Simulation summary

| formula | system | method | remark | result |
|---|---|---|---|---|
| amorphous Ga-Zn-O with Ga:Zn = 1:5 | Zn atom (bonded to 4 O; 3.48 Å from the defect) at an O vacancy (charge +2; the missing O was bonded to 1 Ga and 2 Zn; nearest metals Zn at 1.8 Å, Zn at 1.8 Å, Ga at 2.9 Å, Zn at 3.1 Å and Zn at 3.5 Å) | HSE06 on r²SCAN geometries | such values missed their lab check; a learned potential made the glass | ⁶⁷Zn NQCC (C_Q) 20.4 MHz |
| amorphous In-Zn-O with In:Zn = 1:5 | Zn atom (bonded to 4 O; to 5 O without the defect; 2.22 Å from the defect) at an O vacancy (charge +2; the missing O was bonded to 1 In and 3 Zn; nearest metals Zn at 2.0 Å, Zn at 2.2 Å, Zn at 2.5 Å, In at 2.6 Å and In at 3.3 Å) | r2SCAN meta-GGA | such values missed their lab check; a learned potential made the glass | ⁶⁷Zn NQCC (C_Q) 40.2 MHz; EFG tensor asymmetry 0.48 |
| amorphous indium gallium zinc oxide with an atomic ratio of In:Ga:Zn = 1:3:6 | Zn atom (bonded to 4 O at 1.92 to 2.05 Å), sample 8, generated by quenching, no defect introduced | HSE06 on r²SCAN geometries | such values missed their lab check; a learned potential made the glass | ⁶⁷Zn NQCC (C_Q) 17.6 MHz |
| amorphous In-Zn-O with In:Zn = 1:2 | Zn atom (bonded to 5 O; to 4 O without the defect; 2.63 Å from the defect) at an O vacancy holding two H (charge 0; as two H on metals; the missing O was bonded to 2 In and 2 Zn; nearest metals Zn at 1.9 Å, In at 2.4 Å, Zn at 2.6 Å, In at 2.8 Å and Zn at 3.0 Å) | LAK on r²SCAN geometries | such values missed their lab check; a learned potential made the glass | ⁶⁷Zn NQCC (C_Q) -25.2 MHz |
| amorphous Ga-Zn-O with Ga:Zn = 1:1 | Zn atom (bonded to 4 O; 2.42 Å from the defect) at interstitial H (charge +1; as a hydroxyl; nearest metals Zn at 2.2 Å, Ga at 2.3 Å, Zn at 2.4 Å, Zn at 2.6 Å and Ga at 2.6 Å) | HSE06 on r²SCAN geometries | such values missed their lab check; a learned potential made the glass | ⁶⁷Zn NQCC (C_Q) 18.0 MHz |